{"compound": "orthorhombic NiZrSe5", "space_group": "Cmcm, #63", "method": "r²SCAN+rVV10", "total magnetic moment per atom [μB per atom]": 0.00}
{"compound": "rhombohedral HfZr3C2", "space_group": "R3m, #160", "method": "r2SCAN", "average volume per atom [Å3/atom]": 17.1}
{"compound": "SrCO3", "space_group": "P63/m", "experimental value": "SrCO3 (orthorhombic, Pnma): density 3.785 g/cm³", "method": "r2SCAN", "theoretical density [g/cc]": 3.03, "signed distance to the hull of all other phases (positive above) [meV/atom]": 150, "energy of cohesion [eV per atom]": 5.90}
{"compound": "monoclinic Na2FeO3", "space_group": "Cc, #9", "method": "r²SCAN+U", "theoretical density [g/cc]": 3.60, "signed distance to the hull of all other phases (positive above) [meV/atom]": 22}